Computed values

compound	space group	system	method	remark	net magnetization [μB per atom]
CaFeGeO4	Pnma, #62	-	r²SCAN	-	0.00
Sr2HfMnO6	P4/mmm, #123	uniaxial strain ∥ [100]: +3%	PBEsol	not the ground state	0.30
CrNbO4	Cmmm	-	WC	-	0.50
MnCoF4	Cmm2	-	PBE	-	0.00